Calculated properties

PBEsol + Landauer transport predicts that Co at the Σ3 (112)[1-10] symmetric tilt grain boundary in fcc Cu (substituting for Cu, 1.6 solute atoms per nm²) (remark: the same calculation in r2SCAN missed its lab check on pure metals' clean boundaries; the solute hardly binds there; the solute's site lies off the boundary plane; the functionals differ widely on the added resistance; what a magnetic solute adds depends strongly on the functional; may not be converged) has a spin-up RA product of 0.229 fΩ m² and a spin-down channel area-specific resistance of 0.793 fΩ m². r²SCAN predicts that the H–Si complex (H<sub>i</sub>–Si<sub>Ge</sub>) in tetragonal GeO<sub>2</sub> (charge +1, Cs symmetry, atom: the defect's Si, with 6 O as neighbours) has a single-atom spring constant k<sub>max</sub> along the stiffest direction with all other atoms clamped of 33.2 eV/Å², an intermediate principal value of the onsite force-constant tensor Φ<sub>ii</sub> (all other atoms clamped) of 25.3 eV/Å² and an on-site force constant along the softest direction (all other atoms fixed) of 24.5 eV/Å². r²SCAN predicts that Y migration by the vacancy mechanism in Rh (Fm-3m) (on Rh's site, paired with a vacancy of Rh) (remark: this method missed its lab check on differences between solutes) has an activation energy of diffusion with equilibrium vacancies of 3.14 eV and an extrinsic diffusion activation energy (fixed vacancy concentration) of 1.29 eV. PBEsol on HSE06 geometries gives interstitial H (charge +1; 0.5 Å into the amorphous Al2O3 from the interface; nearest its centre are H at 0.0 Å, O at 1.0 Å and O at 2.3 Å) in a stack of amorphous Al2O3 on β-Ga2O3(-201) (remark: atoms' shifts narrowly missed their lab check; one small model of the interface; the glass has partly ordered) an initial-state O 1s binding energy shift due to the defect, for a single atom 3.2 Å from the defect centre of 0.26 eV, an initial-state O 1s binding energy shift due to the defect, for a single atom 3.3 Å from the defect centre of 0.35 eV, an initial-state Ga 2p binding energy shift due to the defect, for a single atom 3.3 Å from the defect centre of 0.35 eV and an initial-state O 1s binding energy shift due to the defect, for a single atom 3.4 Å from the defect centre of 0.50 eV. r2SCAN ΔSCF on r2SCAN+rVV10 geometries gives a Cl atom (bonded to Hf; one of 4 alike) of intact adsorbed HfCl4 on Ge(100)-(2×1), with one H on each dimer atom (coverage 0.78 per nm²) (remark: not checked against measurements) a Cl 2p3/2 binding energy shift relative to Cl bonded to Hf in gas-phase HfCl<sub>4</sub> of -1.86 eV, an initial-state term of ΔE<sub>B</sub>(Cl 2p3/2) relative to Cl attached to Hf in HfCl<sub>4</sub> gas of -0.47 eV and a final-state contribution to the Cl 2p3/2 core-level shift relative to Cl bonded to Hf in gas-phase HfCl<sub>4</sub> of -1.39 eV. transition-state theory on r2SCAN+rVV10 gives one triplet O2 molecule in a-Na<sub>2</sub>Si<sub>2</sub>O<sub>5</sub> (at one cell's bottleneck, in a ring of 2 Na, 5 Si and 7 O atoms, centred 2.02 Å from the nearest atom of the undisturbed glass, closest contact O to O 2.37 Å) (remark: not checked against measurements; a learned potential made the glass; bonds of the glass change; the search can miss sites where the gas takes an electron or reacts; a lower path may be missing; uncertain by an order of magnitude or more; a real film may be far more permeable) a log₁₀ gas permeability in mol·m/(m²·s·Pa), that cell, dilute limit, 25 °C of -42.2, a log₁₀ gas permeability in mol·m/(m²·s·Pa), that cell, dilute limit, 200 °C of -32.3 and a log₁₀ gas permeability in mol·m/(m²·s·Pa), that cell, dilute limit, 400 °C of -27.2. one-shot HSE06 on r2SCAN+rVV10 orbitals and geometries predicts that a free-standing (001) slab of polar orthorhombic (Pca21) Hf<sub>0.5</sub>Zr<sub>0.5</sub>O<sub>2</sub> with 6 cation layers (polar axis c, Hf and Zr in alternate planes, 1×2 cell, with 2 × (OH⁻ added on the positive face and H⁺ added on the negative face), doped with 2 Dy for Hf and 1 O vacancy per 53 Å² cell, dopants in the middle layers) (remark: not checked against measurements; includes the doped film's leaving its phase; includes a move of the O vacancy to the surface) has a solution energy per Dy, taking up bixbyite Dy<sub>2</sub>O<sub>3</sub> and giving off monoclinic HfO<sub>2</sub> of -0.582 eV per Dy. HSE06-D3(BJ)//r2SCAN+rVV10 predicts that the etch step CH3F(g) → CH3 (on 1 O) + F (on 1 Ti), with the surface's Ti-O parted (CH3F breaking its C-F bond) on bare anatase TiO2(001) (1.28 nm² cell) (remark: not checked against measurements; the surface is metastable, as it has a lower form) has an E<sub>ads</sub> before reaction (negative = bound) of -0.75 eV and a reaction energy from the separated reactants to the product of -2.64 eV. ωB97M-V/SMD//B3LYP-D4 predicts that the first transition state in the aqueous cleavage of the Si-N bond of SiF3-NHSiF3 (a cluster model of silicon nitride) by HF (3 further explicit waters, etchant at 1 mol/L, associative path; at this point: Si-F forms and 2 H transfers) has a Si-N Wiberg bond order (bond to the leaving group) of 0.79, an IAO charge on the central Si atom of 2.07 e, a leaving-nitrogen IAO charge of -1.24 e and a WBI of the forming Si–F bond of 0.13. HSE06 gives the Cu–Zn complex (Cu<sub>i</sub>–Zn<sub>Al</sub>) in corundum (Al<sub>2</sub>O<sub>3</sub>) (charge +1, spin 1/2, about C1 symmetry, nucleus: O with 4 Al at 1.93 to 2.08 Å and 1 Cu at 1.96 Å, 1.96 Å from the atom with the most spin) a net p-electron spin within the atom's projector augmented-wave sphere of 0.065 electrons. r2SCAN+rVV10 predicts that a shorted capacitor of wurtzite Al0.67Sc0.33N (0001) between Au(001) electrodes (8 cation planes thick, ordered alloy with zigzag chains of the rarer cation, fcc Au strained to fit the film, abrupt single-domain model, planes counted from the interface that the polarization points away from) (remark: not checked against measurements) has a g(E<sub>F</sub>) for cation layer 7 of 0.0045 per eV per cation and a g(E<sub>F</sub>) for cation layer 8 of 0.022 per eV per cation. ωB97M-V/C-PCM//B3LYP-D4 predicts that the aqueous-phase oxidation of SiHF<sub>2</sub>-SiH<sub>3</sub> (a model cluster for silicon) by ClO⁻ at the Si-Si bond (3 further explicit waters, etchant at 1 mol/L, multistep oxidation) (remark: this method missed its lab check; another path, with a much lower barrier, may be taken instead; a deeper minimum may come first, from which it would be higher; rough, as its top isn't a saddle; only the oxidant's O transfer was searched, and its Cl transfer may be much faster) has an activation free energy at 25 °C (largest rise from the reactants or any earlier minimum) of 29.3 kJ/mol and a log10 k (Eyring, per bond, k in s⁻¹, 25 °C, 1 M etchant) of 7.7. rev-vdW-DF2 gives N<sub>2</sub>H<sub>4</sub>* on Cl-precovered Ir(111), 7.8 Cl nm⁻² (1.03 nm² cell) (remark: the layer rearranges into a higher form than its reference, and a lower one may exist; the search may have missed a lower arrangement of the layer) a net charge of the adsorbed species by Bader analysis of 0.40 e, a ΔWF on adsorption of -0.59 eV and a wavenumber of the stiffest harmonic adsorbate mode of 3271 cm-1. PBEsol on HSE06 geometries gives Rh on Ga's site in wurtzite GaN (P63mc) (charge +1, spin 1/2, about C1 symmetry, nucleus: N with 3 Ga at 1.94 to 1.99 Å and 1 Rh at 1.98 Å, 1.98 Å from the atom with the most spin) a ¹⁴N Fermi contact hyperfine constant of 14.4 MHz, an axial part b of the ¹⁴N hyperfine interaction (A∥ = a<sub>iso</sub> + 2b) of 6.54 MHz, a ¹⁴N nuclear quadrupole coupling constant of 1.26 MHz and a spin density integrated over the atom's Voronoi cell of 0.127 electrons. PBEsol at r2SCAN's lattice gives interstitial H next to interstitial O in HfO2 (Pca21) (charge -3, C1 symmetry, local vibrational mode: the 3rd highest of 4) a harmonic wavenumber for a supercell of 96 lattice sites with single-k-point sampling of 978 cm-1. HSE06 on r2SCAN geometries predicts that an O atom (bonded to 1 In, 2 Ga and 1 Zn at 1.89 to 2.27 Å) in amorphous phase of In-Ga-Zn-O with 2:3:1 cation stoichiometry (defect-free, quenched sample 8) (remark: such values missed their lab check; a learned potential made the glass) has a C_Q(¹⁷O) of 3.76 MHz. HSE06 on r2SCAN geometries predicts that an O atom (bonded to 4 Zn; 3.47 Å from the defect) at an O vacancy (charge 0; the missing O was bonded to 1 In and 3 Zn; nearest metals In at 1.5 Å, Zn at 1.9 Å, Zn at 2.2 Å, Zn at 2.9 Å and Zn at 3.3 Å) in a-InZnO (In:Zn = 1:1) (remark: such values missed their lab check; a learned potential made the glass) has a C_Q(¹⁷O) of 2.51 MHz. r2SCAN ΔSCF predicts that an O atom (neighbours Ga at 1.83 Å (which has 5 O), Zn at 1.86 Å (4 O), Zn at 2.01 Å (4 O); 2.68 Å from the defect) at an O vacancy holding one H (charge -1; as H on metal; the missing O was bonded to 4 Zn; nearest metals Zn at 1.7 Å, Zn at 2.0 Å, Zn at 2.3 Å, Zn at 2.7 Å and Zn at 3.3 Å) in a-GaZnO (Ga:Zn = 1:2) (remark: not checked against measurements; a learned potential made the glass; it may ionize in a larger cell; metals trap two of the electrons, and in HSE06 such forms are almost never as stable as charge +1; includes a lasting rearrangement of the glass; without the cell's charged background, about 0.2 eV higher per unit of positive charge) has a core-electron binding energy shift ΔCEBE of O 1s from the O mean in the defect-free film of -0.24 eV. PBEsol on HSE06 geometries predicts that substitutional Mn on the Sn site (MnSn) in rutile SnO<sub>2</sub> (charge 0, spin 3/2, about D2h symmetry, nucleus: Sn with 6 O at 2.06 to 2.09 Å, 3.69 Å from the atom with the most spin, mean of 4 alike) (remark: the isotropic part lacks core polarization) has a Fermi contact term of the ¹¹⁹Sn hyperfine interaction of -20.3 MHz and an anisotropic part (A∥ − a)/2 of the ¹¹⁹Sn hyperfine interaction of -0.92 MHz. PBEsol predicts that the band of the Hf-N stretch of NH2 bonded to Hf and N (mixed with the symmetric Hf-N stretch of NH2 bonded to Hf and Si; one mode per cell) at the reacting site after the step N-HfCl3* + N2H4 → N-HfCl2(NHNH2)* + HCl (earlier: HfCl4 binds at N-H and loses Cl as HCl) on β-Si<sub>3</sub>N<sub>4</sub>(0001) with surface densities of 6.0 nm⁻² for NH<sub>2</sub> and 6.0 nm⁻² for NH (1.5 nm² cell) (remark: not checked against measurements; the product may have lower forms; less sure, as it couples to atoms that were held; rough, from few k-points) has an infrared intensity per cell, sum of the two in-plane polarizations of 14 km/mol. PBE0-D4//rev-vdW-DF2 predicts that the sublimation 1/2 Yb2(dme)2(C3HF6O)6(s) → YbC13F18H13O5(g) (C3HF6O has SMILES [O-]C(C(F)(F)F)C(F)(F)F) (molecular crystal, space group P21/c, 2 formula units per primitive cell, an ordered model of a disordered crystal) (remark: the same calculation in rev-vdW-DF2 missed its lab check on differences between like compounds) has a static-lattice sublimation energy of 161.8 kJ/mol and an enthalpy of sublimation at 298 K, estimated as the static sublimation energy minus 2RT of 156.9 kJ/mol. rev-vdW-DF2 predicts that substitutional Zn at the Zr site 1.1 Å below the Si-terminated ZrSi<sub>2</sub>(021) surface (axes c < a < b, Zn relaxes off the site) (remark: this method missed its lab check on pure metals) has a substitutional formation energy E<sub>form</sub> (Zn supplied by solid zinc, Zr removed to solid zirconium) of 2.81 eV and a segregation energy E<sub>seg</sub> with respect to the same type of site at a depth of 4.6 Å (negative if this site is favoured) of -1.20 eV. r2SCAN+rVV10 + harmonic transition-state theory on rescaled rev-vdW-DF2 geometries and vibrations gives outward hopping of O atoms at the TiSi(210) surface with Si/Ti termination (axes b < c < a, the most weakly bound atom of an adsorbed layer of 10.3 O atoms/nm² (10 per cell), with the others left on the surface, from its most stable site 2.15 to 4.3 Å deep to that up to 2.15 Å deep) (remark: not checked against measurements) a rate constant at 200 °C expressed as log₁₀(k/s⁻¹) of 6.4, a rate constant at 300 °C expressed as log₁₀(k/s⁻¹) of 7.5 and a rate constant at 400 °C expressed as log₁₀(k/s⁻¹) of 8.3. DD-PBE0 on HSE06 geometries gives the N–Y complex (N<sub>i</sub>–Y<sub>Al</sub>) in wurtzite AlN (P6<sub>3</sub>mc, #186) (charge +2, spin 1/2, about C1 symmetry, nucleus: Y with 6 N at 2.11 to 3.10 Å, part of the defect, 2.35 Å from the atom with the most spin) a spin density integrated over the atom's Voronoi cell of 0.008 electrons. r²SCAN gives a Zn atom (bonded to 4 O at 1.88 to 2.05 Å) in a-GaZnO (Ga:Zn = 1:1) (defect-free, quenched sample 3) (remark: such values missed their lab check; a learned potential made the glass) a ⁶⁷Zn quadrupole coupling constant (C_Q) of 16.4 MHz and a η<sub>Q</sub> of 0.45. rev-vdW-DF2 gives NiCl<sub>2</sub> adsorbed on the Cl-precovered (7.5 nm⁻²), Al/Ni-terminated NiAl(110) surface (0.94 nm² cell) (remark: an adsorbed state may be short-lived) a shortest adsorbate-to-substrate Ni–Al bond distance of 2.35 Å, a shortest Ni(adsorbate)–Ni(surface) bond length of 2.40 Å, a shortest adsorbate-to-substrate Cl–Ni bond distance of 2.35 Å, a shortest adsorbate-to-substrate Cl–Al bond distance of 2.32 Å and a max. Ni-Cl bond length (adsorbate) of 2.11 Å. r2SCAN+rVV10 predicts that an I atom (in HIOSb; bonded to Sb; accepting an H bond from O) of the adsorbed product of the step O-SbI2* + H2O → O-SbI(OH)* + HI (earlier: SbI3 binds at O-H and loses I as HI) on α-cristobalite SiO2(101) with 4.9 single silanols per nm² (coverage 0.61 per nm²) (remark: the product may have lower forms) has an I–Sb bond length of 2.78 Å, a length of the hydrogen bond accepted from oxygen, measured between H and the acceptor of 2.89 Å and a height relative to the topmost heavy atom of the surface before adsorption of 2.3 Å. harmonic transition-state theory on RPBE//rev-vdW-DF2 gives the reaction SiCl4* → SiCl3* + Cl* on Ru/Si-terminated CsCl-type RuSi(110) precovered with 16.5 Ru per nm² (0.97 nm² cell) (remark: the program warned about an electronic state; the saddle is mainly another motion than the bond's breaking; may be too fast, as any rise to the separated fragments isn't counted; DFT didn't follow the whole path; further bonds break past the saddle) a log10 γ at 300 °C, γ = reaction probability per gas-surface collision of -9.1. ωB97X-D3(BJ) gives the homogeneous gas reaction SiH<sub>3</sub>N(CH<sub>3</sub>)<sub>2</sub> + CF<sub>3</sub> → SiH<sub>2</sub>N(CH<sub>3</sub>)<sub>2</sub> + CHF<sub>3</sub> (abstraction route) a length of the newly formed C–H bond in the second product of 1.10 Å, a Mayer bond order of the second product's new carbon–hydrogen bond of 0.99 and a charge on the carbon centre in the second product by Hirshfeld partitioning of 0.21 e. RPBE on rescaled r2SCAN geometries gives a free-standing 0.74 nm diameter [111] nanowire of Mo<sub>3</sub>Al (Pm-3n, #223) (24 atoms per repeat, as Al6Mo18) (remark: not checked against measurements) an energy per atom relative to the bulk crystal at 0 K of 1.363 eV atom⁻¹ and an excess energy normalized by the nominal surface area at 0 K of 2.60 J m⁻². HSE06 predicts that an O interstitial near the Al<sub>2</sub>O<sub>3</sub>/GaN(0001) interface (5.9 Å into the GaN from interface 1, the Ga face, (0001), of GaN against Al2O3, bonded to 4 Ga at charge +2, bonded to 3 Ga + 1 N at charge 0) (remark: one site in one model; includes a wider rearrangement of the stack; the defect moves or rebonds away from this site; this method missed its lab check) has a thermodynamic charge-state transition energy (+2/+1) from the valence band top of GaN of 1.51 eV, an E<sub>c</sub> − E(+2/+1), GaN of 1.70 eV, an E<sub>t</sub> − E<sub>v</sub> (+2/+1), a-Al<sub>2</sub>O<sub>3</sub> of 1.88 eV, an E<sub>CBM</sub>(a-Al<sub>2</sub>O<sub>3</sub>) − ε(+2/+1) of 3.55 eV, a thermodynamic charge-state transition energy (+1/0) from the valence band top of GaN of 1.57 eV and an E<sub>c</sub> − E(+1/0), GaN of 1.64 eV. harmonic transition-state theory on RPBE//rev-vdW-DF2 predicts that the reaction Si<sub>2</sub>Cl<sub>6</sub>* → 2 SiCl<sub>3</sub>* on Si-terminated CoSi<sub>2</sub>(111) precovered with 16.1 Si per nm² (1.12 nm² cell) (remark: a lower path, on which other bonds change too, may exist; only an estimate, as no saddle converged; may be too fast, as any rise to the separated fragments isn't counted; the reactant is unbound in this method, so this means little) has a log10 k<sub>f</sub>(200 °C) in s⁻¹ of -6.3, a log10 k<sub>f</sub>(300 °C) in s⁻¹ of -2.9 and a log10 k<sub>f</sub>(400 °C) in s⁻¹ of -0.5.